First-principles data

otherwise unpassivated AlAs(110) surface, reaction Al(CH3)2* → AlCH3* + CH3(g) (desorption of a radical) at a surface As atom, surface cell area 1.36 nm² by RPBE//r2SCAN+rVV10 (remark: not checked against measurements) => desorption reaction energy 2.52 eV
o-hafnia (space group Pca2₁, orthorhombic), La_Hf center, spin-polarized, total moment 2 μB at charge state +1 and 1 μB at charge state 0, not the lowest-energy structure but a metastable one at charge state 0 by HISS (remark: the same atoms are lower as another defect; such values missed their lab check) => PL FWHM (0 K, electron capture, initial charge +1) 0.66 eV
tungsten (space group Pm3̄n, cubic), Bi_W center, energetically preferred site among the inequivalent ones by DFT (r2SCAN) => q_Bader(Bi) -0.48 e, local magnetic moment on Bi 0 μB, trace of the relaxation volume tensor 5.8 Å^3, closest Bi-W contact 2.90 Å
amorphous-phase Zr₂Al₂O₇, reaction Al-O + H2 → Al-H + H-O of one molecule with one Al-O bond, for cleavage of one typical Al–O bond of length 1.83 Å, Al center bound to 5 O, departing O bound to 2 Al and 1 Zr, angles at O of 105° and 152° to the bond by PBE0-D3(BJ) on r2SCAN+rVV10 geometries (remark: the same calculation in r2SCAN+rVV10 missed its lab check on reaction energies; a learned potential made the glass; other bonds change too; the search is unsure in glasses with a metal) => overall reaction energy from the free gas molecule and guest-free glass to the product (negative if downhill) 1.37 eV
Si-Si bond cleavage in SiH₂(SiH₃)-SiH₃ (a cluster model of silicon) by HF in aqueous solution, 4 additional explicit water molecules, 1 M etchant, direct pathway without adduct formation by LC-ωPBE-D3(BJ)/SMD//B3LYP-D4 (remark: this method missed its lab check) => reactant-complex free energy at 25 °C, referenced to the free reactants 29.4 kJ/mol, relative free energy of the TS (Si-F formation, Si-Si cleavage and 3 H transfers, separated reactants = 0, 25 °C) 120.9 kJ/mol, Gibbs energy ΔG of the post-reactive complex relative to the reactants at infinite separation (25 °C) -30.5 kJ/mol
(101) face of α-cristobalite (SiO₂) bearing 4.9 single silanols (≡Si–OH) per square nanometre, reaction O-Y(MeCp)2* + H2O → O-Y(MeCp)(OH)* + MeCpH (co-reactant's ligand exchange; following O-H* + Y(MeCp)3 → O-Y(MeCp)2* + MeCpH; the grafted Y is bonded to one O and one OH of the surface), 1.63 nm² surface cell by r2SCAN+rVV10 => length of the newly formed Y–O bond in the product 2.06 Å, length of the newly formed H–O bond in the product 1.00 Å
a single O adatom on Rh(111) by transition-state theory on r2SCAN+rVV10 with PBEsol's prefactor (remark: this method missed its lab check on barriers; the slab's magnetism may be an artefact) => surface-diffusion hop rate per path, lowest-barrier direction, 25 °C 7000 s⁻¹, surface-diffusion hop rate per path, lowest-barrier direction, 100 °C 470000 s⁻¹, surface-diffusion hop rate per path, lowest-barrier direction, 250 °C 5.6e+07 s⁻¹, surface-diffusion hop rate per path, lowest-barrier direction, 400 °C 8e+08 s⁻¹
Ge(111), with one H on each top Ge atom, ordered monolayer of the alkene C14H28 (Ge-H* + R-CH=CH2 → Ge-CH2CH2R*, R = dodecyl), 3.61 molecules per nm², 1 per cell by r2SCAN+rVV10 on rev-vdW-DF2 geometries (remark: this kind of calculation missed its lab check; such changes were mostly too negative) => ΔWF upon coating (vacuum-level offset, band bending not included) -0.72 eV